{"formula": "Rb3Au7", "sg": "Cmmm", "xc": "DFT-PBE", "E_form [eV atom⁻¹]": -0.3}
{"formula": "(0001)-oriented SrCu surface", "sg": "P63/mmc", "xc": "r2SCAN+rVV10", "surface energy σ [J m⁻²]": 0.4}
{"formula": "SrCd2I6", "sg": "P-31m", "xc": "r2SCAN+rVV10", "mass density [g/cm3]": 5.04, "E_compound − E_competing phases [meV per atom]": 25, "energy of cohesion [eV atom⁻¹]": 2.58}
{"formula": "(10-12)-oriented La2In surface", "sg": "P63/mmc", "xc": "r2SCAN+rVV10", "electron work function [eV]": 3.3}
{"formula": "Ca2AsBr", "sg": "I41/amd", "xc": "DFT-PBEsol", "theoretical lowest direct bandgap [eV]": 1.27}
{"formula": "(100)-oriented Pd4InAl3 surface", "sg": "P21", "xc": "RPBE", "RPBE adsorption energy of H [eV]": 0.34, "RPBE Ead(CO) [eV]": -0.67, "RPBE-calculated ΔE_ads(H) − ΔE_ads(CO) [eV]": 1.01}
{"formula": "simulated GeH3(CN)", "xc": "VASP (PBE-TS)", "molar volume (VM) [cm³/mol]": 50.6, "mass density [g/cm3]": 2.01}
{"formula": "WSe2 with 10% MoSe2, doped with 10^20.6 cm⁻³ Ta, grown at 1100 °C with anion share 0.6", "xc": "VASP (PBEsol with hybrid band edges)", "remark": "an upper limit", "log10 of the compensating charge density in cm⁻³": 12}